Simulation summary

Task: estimate the DFT (PBEsol) result for a tantalum substitutional on zirconium in Hf2Zr2TiN5 (R-3m, rhombohedral) (doped with 25% tantalum).
Answer: electronic density of states near the Fermi level (within about 0.4 eV) 0.340 states/eV per atom

Q: What does DFT (LDA) give for Zr2CN (R-3m, rhombohedral)?
A: The electronic density of states near the Fermi level (within about 0.4 eV) is 0.250 states/eV per atom.

Task: estimate the PBE+D3(BJ) result for a neutral Se vacancy in TiMoS2Se2 (P-6m2) (24-atom cell) (remark: doubtful).
Answer: electronic density of states near the Fermi level (within about 0.4 eV) 0.412 states/eV per atom

Q: What does optB88-vdW give for Ag (Fm-3m) (remark: doubtful)?
A: The electronic density of states near the Fermi level (within about 0.4 eV) is 0.266 states/eV per atom.